Simulation summary

AlAuCs2I6 (space group P4/mmm) by PBE => formation energy per atom -0.95 eV atom⁻¹
In13Pd7Fe6 (space group R-3) by PBE => formation energy per atom -0.07 eV atom⁻¹
Co4NiMgO8 (space group F-43m) by PBEsol => formation energy per atom -1.35 eV atom⁻¹
ordered Si0.5Ge2.5N4 (space group Cc) by LDA (remark: doubtful: it includes the strain energy of another functional's geometry) => formation energy per atom -0.50 eV atom⁻¹